We ran r2SCAN meta-GGA on the N-N pair (NO–NO) in hafnon (hafnium silicate) (q = 0) (remark: such values missed their lab check, which had only other elements; the frozen core may make Hf's shifts 10 to 20% too large) and found that its defect-induced change in the 4f binding energy of one hafnium atom 2.0 Å from the center of the defect (initial-state model, relative to the perfect crystal) is -0.83 eV, its defect-induced change in the 4f binding energy of one hafnium atom 2.7 Å from the center of the defect (initial-state model, relative to the perfect crystal) is -0.10 eV and its defect-induced change in the 4f binding energy of one hafnium atom 5.7 Å from the center of the defect (initial-state model, relative to the perfect crystal) is 0.34 eV. When a vacancy on the O sublattice (VO) in ordered Hf0.5Zr0.5O2 (Pc, No. 7) (ferroelectric orthorhombic phase with alternating (001) planes of Hf and Zr, q = 0, at the O site neighboring 2 Hf at 2.12–2.24 Å and 2 Zr at 2.15–2.26 Å) is calculated with r2SCAN meta-GGA (remark: such values missed their lab check, which had only other elements; the frozen core may make Hf's shifts 10 to 20% too large), the defect-induced change in the 4f binding energy of one hafnium atom 2.1 Å from the center of the defect (initial-state model, relative to the perfect crystal) is -0.08 eV and the defect-induced change in the 4f binding energy of one hafnium atom 2.2 Å from the center of the defect (initial-state model, relative to the perfect crystal) is -0.24 eV. When Si on Hf's site in monoclinic HfO2 (P21/c) (charge 0) is calculated with r2SCAN meta-GGA (remark: such values missed their lab check, which had only other elements), the defect-induced change in the 4f binding energy of one hafnium atom 3.0 Å from the center of the defect (initial-state model, relative to the perfect crystal) is 0.30 eV, the defect-induced change in the 4f binding energy of one hafnium atom 3.4 Å from the center of the defect (initial-state model, relative to the perfect crystal) is -0.12 eV, the defect-induced change in the 4f binding energy of one hafnium atom 3.5 Å from the center of the defect (initial-state model, relative to the perfect crystal) is 0.16 eV, the initial-state Hf 4f core-level binding-energy shift relative to the perfect crystal (single atom 3.6 Å from the defect center, lower value of the 2 inequivalent sites at that distance) is 0.10 eV, the initial-state chemical shift of the hafnium 4f binding energy, referenced to the perfect lattice, for the atom with the higher value of 2 distinct kinds lying 3.6 Å from the centre of the defect is 0.30 eV and the defect-induced change in the 4f binding energy of one hafnium atom 3.8 Å from the center of the defect (initial-state model, relative to the perfect crystal) is -0.36 eV.